Computed values

## C on O's site near the interface of amorphous Al2O3 on β-Ga2O3(-201), β-Ga2O3, d = 0.8 Å from interface 1
TASK results
remark: one site in one model; the same calculation in HSE06 missed its lab check
(0/-1) CTL referenced to the VBM of β-Ga2O3: 2.34 eV

## low-density amorphous InGaZnO4 (5.53 g/cm³), Ga atom (with a share of the trapped electrons; neighbours O at 1.87, 1.87 and 2.04 Å; nearest metal Zn at 2.40 Å; 1.45 Å from the defect) at an O vacancy with one H 2.7 Å away (charge -1; as H on metal; the missing O was bonded to 1 Ga and 2 Zn; the metals nearest to the vacant site are Ga at 1.4 Å, Zn at 1.8 Å, Ga at 2.9 Å, Zn at 3.4 Å and Ga at 3.7 Å)
r²SCAN results
remark: a learned potential made the glass; metals trap two of the electrons, and in HSE06 such forms are almost never as stable as charge +1
number of s electrons gained within the atom's sphere on introducing the defect: 0.12

## α-cristobalite SiO2(101) with 4.9 single Si-OH groups per nm², reaction O-H* + Co(acac)3 → O-Co(acac)2* + Hacac (first ligand exchange), 1.63 nm² simulation cell
RPBE//r²SCAN+rVV10 results
remark: r2SCAN+rVV10 missed its lab check on barriers; the saddle may be that of another motion
energetic span of the reaction path, desorption included (largest rise from any state to a later one): 1.64 eV

## HfZrO4 (hafnium zirconate) (Pc), La–Y complex (La_Hf–Y_Hf), polar orthorhombic phase, Hf and Zr in alternate (001) planes, charge -1, spin 1/2, about C1 symmetry, nucleus: O with 2 Hf at 2.05 to 2.14 Å and 1 Zr at 2.16 Å, 4.58 Å from the atom with the most spin
PBEsol on HSE06 geometries results
remark: this charge is never the stable one
¹⁷O isotropic hyperfine coupling constant: -3.23 MHz
¹⁷O anisotropic hfi parameter (A∥ − a)/2: -7.60 MHz
¹⁷O C_Q: 1.08 MHz
spin density integrated over the atom's Voronoi cell: 0.048 electrons

## Al(CH3CH(CH2)CH3)2(a) + ZrCl4(a) → Al(CH3CH(CH2)CH3)2Cl(a) + ZrCl3(a) on Al-terminated D023-ZrAl3 (110)
rev-vdW-DF2 results
remark: this method puts whole depositions too far uphill
ΔE_rxn (species adsorbed separately): 0.60 eV

## non-crystalline ZnSnO3, reaction Zn-O + NH3 → Zn-NH2 + H-O of one molecule with one Zn-O bond, at one 1.96 Å bond picked for a low product, with the attacked Zn bonded to 4 O, and the leaving O to 3 Zn and 1 Sn at angles of 98°, 109° and 148° to the bond
r²SCAN on r²SCAN+rVV10 geometries results
remark: not checked against measurements; a learned potential made the glass; other bonds change too; the search is unsure in glasses with a metal; includes a lasting rearrangement of the glass
energy of the pre-reaction complex relative to the gas-phase molecule and the bare glass: 0.85 eV

## dissociation of adsorbed OH into adsorbed H and O on Al/Ru-terminated RuAl(110)
harmonic transition-state theory on rev-vdW-DF2 results
remark: this method missed its lab check on barriers
200 °C forward rate constant, log10(k/s⁻¹): 5.6
300 °C forward rate constant, log10(k/s⁻¹): 6.9
400 °C forward rate constant, log10(k/s⁻¹): 7.7
common logarithm of the rate constant of the back reaction in s⁻¹ per site, at 300 °C and unit coverages: 1.2

## Ge(110) with a single hydrogen atom chemisorbed on each first-layer germanium atom, etch step (*Ge)(*GeH)2GeH + CF2(g) → (*Ge)(*GeH)GeH-CF2-*GeH (CF2 inserting into the Ge-Ge chain bond), lateral cell size: 1.36 nm²
r²SCAN+rVV10 results
product Ge–C bond length (shorter of the two newly formed bonds): 2.00 Å
product Ge-C bond length, longer of two newly formed bonds: 2.00 Å

## Ti_Ru at the RuAl(110)/α-quartz SiO2(0001) coincidence interface with O-terminated SiO2, one solute per 1.26 nm² of interface, lattice-matched at 10:6 surface cells with a 0° twist, mismatch strain of 1.1% and -1% taken up by SiO2
GGA-PBEsol results
remark: the same calculation in r2SCAN missed its lab check; an idealized interface, with no sites tried inside the SiO2; the partner has distorted; the interface was relaxed in a higher electronic state; the conductor would break within itself first; the fracture surfaces are metastable; the bare oxygen-rich face may have a lower form
Rice-Wang ΔW_sep per solute, solute retained on the cleaved RuAl surface (< 0 embrittling): 0.25 eV

## InP:Ca (F-43m, N_Ca = 6.1×10²⁰ cm⁻³, 3.12% of In sites), without spin-orbit coupling, r2SCAN+rVV10 cell size and shape kept as before doping, periodically spaced neutral dopants
TASK on r²SCAN geometries results
remark: not checked against measurements
number of mobile holes per impurity atom: 1

## non-crystalline As2Se3, one H2O molecule, min.-energy site, 1 cell, d(center–nearest atom) = 2.62 Å in pristine glass, min. contact d(H···Se) = 2.44 Å
rev-vdW-DF2 on r²SCAN+rVV10 geometries results
remark: not checked against measurements; a learned potential made the glass
energy of solution from the gas phase (negative if energetically favourable): -0.47 eV

## beta-Si3N4 (P63/m), Hf on Si's site next to Hf on Si's site, in its lowest form at each charge
DD-r²SCAN results
remark: not checked against measurements
(2−/−) double acceptor level above the valence band: 5.51 eV
pressure coefficient of ε(-1/-2) − E_V: -6 meV/GPa
pressure coefficient of the depth of the (-1/-2) charge transition level below the conduction band edge: 20 meV/GPa